Simulation summary

At the DFT-PBEsol level, Zn2Co2Ru2SiGe (P-4m2) (2/2 SL) shows an average DOS within approximately ±0.4 eV of the Fermi level of 0.473 states/eV per atom.
At the DFT-r2SCAN level, SnTaSe4 (P2/m) shows an average DOS within approximately ±0.4 eV of the Fermi level of 0.324 states/eV per atom.
At the DFT-r2SCAN level, WTiO4 (P-421m) (2/2 SL) shows an average DOS within approximately ±0.4 eV of the Fermi level of 0.501 states/eV per atom.
According to DFT-PBEsol, TiTaB4 (P6/mmm) (1/1 SL) has an average DOS within approximately ±0.4 eV of the Fermi level of 0.229 states/eV per atom.
According to DFT-PBEsol, Zr2Ta2C2PN (P4/mmm) (3 + 3 superlattice) has an average DOS within approximately ±0.4 eV of the Fermi level of 0.372 states/eV per atom.
At the DFT-PBEsol level, molybdenum mononitride (MoN) (P63/mmc) shows an average DOS within approximately ±0.4 eV of the Fermi level of 0.420 states/eV per atom.
According to DFT-PBE, Ni2SSe (P-6m2) has an average DOS within approximately ±0.4 eV of the Fermi level of 0.743 states/eV per atom.
At the DFT-PBEsol level, RuFe2 (Fmmm) shows an average DOS within approximately ±0.4 eV of the Fermi level of 1.080 states/eV per atom, a spin polarization around the Fermi energy of 8.21 % and a highest spin magnetic moment among all atomic sites of 2.628 μ_B.
At the r²SCAN+rVV10 level, NiYC2 (Amm2) shows an average DOS within approximately ±0.4 eV of the Fermi level of 0.279 states/eV per atom.
According to optB86b-vdW, MoReW6 (Pmmm) (2/2 SL) (remark: doubtful: differences from other cells or methods may come from unequal k-meshes, smearings or other settings) has an average DOS within approximately ±0.4 eV of the Fermi level of 0.638 states/eV per atom.
At the DFT-PBE level, MoWGe2Si2 (Cmmm) (1 + 1 superlattice) shows an average DOS within approximately ±0.4 eV of the Fermi level of 0.210 states/eV per atom.
At the PW91 level, Fe2Pd (I4/mmm) shows an average DOS within approximately ±0.4 eV of the Fermi level of 0.914 states/eV per atom, a spin polarization around the Fermi energy of -61.25 % and a highest spin magnetic moment among all atomic sites of 2.806 μ_B.
At the DFT-r2SCAN level, rutile vanadium(IV) oxide (P42/mnm) shows an average DOS within approximately ±0.4 eV of the Fermi level of 0.445 states/eV per atom, a spin polarization around the Fermi energy of 99.97 % and a highest spin magnetic moment among all atomic sites of 0.915 μ_B.
At the DFT-PBEsol level, Cu2Ni2RhCo (Pmm2) (2/2 SL) shows an average DOS within approximately ±0.4 eV of the Fermi level of 1.230 states/eV per atom, a spin polarization around the Fermi energy of -48.15 % and a highest spin magnetic moment among all atomic sites of 1.698 μ_B.
At the PW91 level, CdSe (Fm-3m) (remark: doubtful) shows an average DOS within approximately ±0.4 eV of the Fermi level of 0.172 states/eV per atom.
According to RPBE, RhGe (Pnma) has an average DOS within approximately ±0.4 eV of the Fermi level of 0.440 states/eV per atom.
According to optB86b-vdW, TiHfSiGe (Pmmm) (1/1 SL) has an average DOS within approximately ±0.4 eV of the Fermi level of 0.565 states/eV per atom.
According to DFT-PBE, HfTiCN (P3m1) has an average DOS within approximately ±0.4 eV of the Fermi level of 0.379 states/eV per atom.
According to AM05, PdNiAuGe (P3m1) (remark: doubtful) has an average DOS within approximately ±0.4 eV of the Fermi level of 0.667 states/eV per atom.
At the rVV10 level, PtPdTe2Se2 (P2) (2 + 2 superlattice) shows an average DOS within approximately ±0.4 eV of the Fermi level of 0.406 states/eV per atom.
At the DFT-PBEsol level, Bi2FeRuO6 (R3) (2 + 2 superlattice) (remark: doubtful: the average over energy may be far from the value at the Fermi level itself, and can even change the other way) shows an average DOS within approximately ±0.4 eV of the Fermi level of 0.630 states/eV per atom.